DFT results

## Ga for Si in plane 2 (site 1, with 4 Si as neighbours) at a contact of amorphous Ti0.50Si0.50 on Si, sample 23
HSE06+SOC results
dopant segregation energy referenced to the bulk: -0.62 eV
n-SBH change: 0.284 eV